First-principles data

the study of a defect (r2SCAN+rVV10, against HSE06's band edges, with one trapped carrier's self-interaction removed) predicts that a substitutional phosphorus impurity at the tellurium site in Be5Cd2Mg3Te10 in No. 1 has a defect's formation energy in mid-gap, under the growth that favours it of 0.35 eV.
the study of a defect (r2SCAN, against HSE06's band edges) gives a substitutional nitrogen impurity at the oxygen site in Ga4As2O9 in No. 26 a defect's formation energy in mid-gap, under the growth that favours it of 2.65 eV.
the study of a defect (r2SCAN, against HSE06's band edges) gives hydrogen at an interstitial site in half-Heusler IrTiSb a defect's formation energy in mid-gap, under the growth that favours it of 1.71 eV and a formation energy of interstitial H⁺ at the valence-band top of 0.86 eV.
the study of a defect (r2SCAN+rVV10, against HSE06's band edges) gives chlorine at an interstitial site in Al2BeSiO6 in No. 62 a defect's formation energy in mid-gap, under the growth that favours it of 10.42 eV and a mid-gap cost of interstitial Cl from its element of 9.22 eV.